Computed values

- TaBeB (space group P-6m2): r2SCAN formation energy -0.73 eV per atom